Simulation summary

WMo (No. 67) was studied in DFT (PBE), where its longest Mo–neighbour distance in the first coordination sphere equals 2.747 Å.

Within DFT (PBEsol), Mo7CrN8 (Pmm2) is found to have a longest Mo–neighbour distance in the first coordination sphere of 2.209 Å.

Within rev-vdW-DF2, SnMoO₅ (No. 11) (biaxial ε∥ = +1.6%, (001) plane) is found to have a longest Mo–neighbour distance in the first coordination sphere of 2.051 Å and an εzz (z normal to the (001) plane) of -1.419 %.

Within r²SCAN+D3(BJ), W₂Mo₂Se₃Te₅ (No. 6) (biaxial ε∥ = +0.75%, (001) plane) is found to have a longest Mo–neighbour distance in the first coordination sphere of 2.880 Å and an εzz (z normal to the (001) plane) of -0.659 %.

TaMoSe4 (Pmmn) (+3% biaxial strain in the (010) plane) was studied in PBE+D3(BJ), where its longest Mo–neighbour distance in the first coordination sphere equals 2.565 Å and its εzz (z normal to the (010) plane) equals -1.171 %.

Within DFT (PBEsol), ZrMoN₂ (No. 12) (biaxial ε∥ = -0.8%, (001) plane) is found to have a longest Mo–neighbour distance in the first coordination sphere of 2.333 Å and an εzz (z normal to the (001) plane) of 0.539 %.

TiMoSi4 (Amm2) (+2% biaxial strain in the (001) plane) was studied in DFT (PBE), where its longest Mo–neighbour distance in the first coordination sphere equals 2.895 Å and its εzz (z normal to the (001) plane) equals -3.057 %.

Within rev-vdW-DF2, MoO₃ (molybdenum trioxide) (No. 63) (biaxial ε∥ = -0.8%, (010) plane) is found to have a longest Mo–neighbour distance in the first coordination sphere of 1.679 Å and an εzz (z normal to the (010) plane) of 1.204 %.

TiMo2CrB4 (Amm2) (-2% biaxial strain in the (100) plane) was studied in DFT (PBE), where its longest Mo–neighbour distance in the first coordination sphere equals 2.356 Å and its εzz (z normal to the (100) plane) equals 1.093 %.

Within DFT (PBE), TaW₃Mo₃ (No. 8) (biaxial ε∥ = +0.5%, (001) plane) is found to have a longest Mo–neighbour distance in the first coordination sphere of 3.253 Å and an εzz (z normal to the (001) plane) of -0.421 %.

WMoIrPt (Pmm2) (-1% uniaxial strain along [001]) was studied in r2SCAN meta-GGA, where its longest Mo–neighbour distance in the first coordination sphere equals 2.784 Å and its average strain perpendicular to the loading direction equals 0.234 %.

HfNb₂MoN₄ (No. 8) (under uniaxial strain of -0.75% in the [001] direction) was studied in DFT (PBE), where its longest Mo–neighbour distance in the first coordination sphere equals 2.185 Å and its average strain perpendicular to the loading direction equals 0.197 %.

Within r2SCAN meta-GGA, WMoN₂ (No. 44) (under uniaxial strain of -2% in the [100] direction) is found to have a longest Mo–neighbour distance in the first coordination sphere of 2.200 Å and an average strain perpendicular to the loading direction of 0.474 %.

ZrMoGeSi3 (Amm2) (-1.5% uniaxial strain along [100]) was studied in DFT (PBEsol), where its longest Mo–neighbour distance in the first coordination sphere equals 2.755 Å and its average strain perpendicular to the loading direction equals 0.266 %.

W₃MoSe₈ (No. 25) (under uniaxial strain of +1.6% in the [100] direction) was studied in rev-vdW-DF2, where its longest Mo–neighbour distance in the first coordination sphere equals 2.549 Å and its average strain perpendicular to the loading direction equals -0.311 %.

NbW₂MoSi₈ (No. 10) (biaxial ε∥ = +2.25%, (010) plane) was studied in DFT-LDA, where its longest Mo–neighbour distance in the first coordination sphere equals 2.689 Å and its εzz (z normal to the (010) plane) equals -1.649 %.

Within rev-vdW-DF2, WMoO6 (Pm) (+1.2% biaxial strain in the (001) plane) is found to have a longest Mo–neighbour distance in the first coordination sphere of 2.149 Å and an εzz (z normal to the (001) plane) of -1.782 %.

WMoGeSi₃ (No. 38) (under uniaxial strain of +1% in the [100] direction) was studied in DFT (PBE), where its longest Mo–neighbour distance in the first coordination sphere equals 2.663 Å and its average strain perpendicular to the loading direction equals -0.138 %.

Mo₃ReS₈ (No. 44) (biaxial ε∥ = +1%, (010) plane) was studied in PBE+D3(BJ), where its longest Mo–neighbour distance in the first coordination sphere equals 2.443 Å and its εzz (z normal to the (010) plane) equals -0.468 %.

Within DFT (PBEsol), NbMoAs2 (Pmm2) (+3% biaxial strain in the (010) plane) is found to have a longest Mo–neighbour distance in the first coordination sphere of 2.574 Å and an εzz (z normal to the (010) plane) of -2.350 %.

WMo₃S₈ (No. 25) (biaxial ε∥ = +1%, (010) plane) was studied in PBE+D3(BJ), where its longest Mo–neighbour distance in the first coordination sphere equals 2.414 Å and its εzz (z normal to the (010) plane) equals -0.334 %.

Hf₃MoN₄ (No. 31) (under uniaxial strain of +1.6% in the [001] direction) was studied in DFT-LDA, where its longest Mo–neighbour distance in the first coordination sphere equals 2.274 Å and its average strain perpendicular to the loading direction equals -0.335 %.

WMo₃Se₃S₃Te₂ (No. 6) (biaxial ε∥ = +1.5%, (001) plane) was studied in PBE+D3(BJ), where its longest Mo–neighbour distance in the first coordination sphere equals 2.717 Å and its εzz (z normal to the (001) plane) equals -0.605 %.

Within DFT (PBE), Mo₂CoNiSi₈ (No. 10) (pressurized to 12 GPa) is found to have a longest Mo–neighbour distance in the first coordination sphere of 2.699 Å and a (V − V0)/V0 of -6.231 %.

WMo₃S₄Te₄ (No. 6) (biaxial ε∥ = -1.5%, (001) plane) was studied in rev-vdW-DF2, where its longest Mo–neighbour distance in the first coordination sphere equals 2.730 Å and its εzz (z normal to the (001) plane) equals 0.724 %.

Mo₄SSe₇ (No. 6) (under uniaxial strain of +2% in the [100] direction) was studied in r²SCAN+D3(BJ), where its longest Mo–neighbour distance in the first coordination sphere equals 2.553 Å and its average strain perpendicular to the loading direction equals -0.395 %.

Within r2SCAN meta-GGA, NbMo (No. 65) (biaxial ε∥ = +3%, (100) plane) is found to have a longest Mo–neighbour distance in the first coordination sphere of 2.844 Å and an εzz (z normal to the (100) plane) of -2.180 %.

Within rev-vdW-DF2, WMo3Te8 (Imm2) (+2% biaxial strain in the (010) plane) is found to have a longest Mo–neighbour distance in the first coordination sphere of 2.748 Å and an εzz (z normal to the (010) plane) of -1.059 %.

Within DFT (PBEsol), TaMoGeSi3 (Amm2) is found to have a longest Mo–neighbour distance in the first coordination sphere of 2.686 Å.

WMo7N8 (P2/m) (-0.5% biaxial strain in the (100) plane) was studied in DFT (PBE), where its longest Mo–neighbour distance in the first coordination sphere equals 2.189 Å and its εzz (z normal to the (100) plane) equals 0.385 %.

Within DFT (PBE), Hf₂MoMnAl₂ (No. 38) (biaxial ε∥ = +2%, (010) plane) is found to have a longest Mo–neighbour distance in the first coordination sphere of 3.100 Å and an εzz (z normal to the (010) plane) of -1.365 %.

Within r2SCAN meta-GGA, TaNbMo₂Al₁₂ (No. 47) (biaxial ε∥ = +3%, (001) plane) is found to have a longest Mo–neighbour distance in the first coordination sphere of 2.893 Å and an εzz (z normal to the (001) plane) of -1.494 %.